First-principles data

AlGa2Hf3NiRh2 (Amm2) by r²SCAN → reflectance (450 nm) 54 %, reflectance (550 nm) 50 %, reflectance (633 nm) 51 %, reflectance (650 nm) 51 %
At2FrRb (R-3m) by HSE → theoretical least direct gap 3.83 eV, theoretical band gap with spin-orbit coupling 2.91 eV, theoretical least direct gap with spin-orbit coupling 2.91 eV
Si2Ta2W (P4/mbm) by r²SCAN → volume 15.2 Å³ per atom
Fr2O12Po3Ta (R-3m) by r²SCAN → reflectance (450 nm) 18 %, reflectance (550 nm) 16 %, reflectance (633 nm) 16 %, reflectance (650 nm) 17 %
C14H15NO5S (Cc) by r2SCAN+rVV10 → mean electron effective mass 20.00 electron masses
Au2CaLaSb2 (P6_3/mmc) by r2SCAN+rVV10 (remark: metallic, and in good metals electrons carry most of the heat) → bulk over shear modulus 2.13, longitudinal sound speed 3.54 km/s, transverse sound speed 1.90 km/s, mean sound speed 2.12 km/s, Debye temperature 213 K, minimum lattice thermal conductivity 0.46 W/(m K)
SmNiSb2 (P4/nmm) by r²SCAN → mean Bader charge (Sm) 1.55 e, mean Bader charge (Ni) -0.35 e, mean Bader charge (Sb) -0.60 e
Ba4GeSiS8 (Pmc21) by r2SCAN+rVV10 → theoretical least direct gap 2.93 eV
C17H16O4 (P1) by HSE → theoretical band gap 3.98 eV
C10H12Se4 (P21/c) by HSE → theoretical least direct gap 3.92 eV, theoretical band gap with spin-orbit coupling 3.93 eV
AgBiEu (P6_3/mmc) by r2SCAN+rVV10 → absorption of a small sphere in water (400 to 700 nm) 12 μm²/μm³, absorption of a small sphere in water (700 to 1350 nm) 3.1 μm²/μm³
Pt3Ti5 (P6_3/mcm) by r²SCAN → volume 16.3 Å³ per atom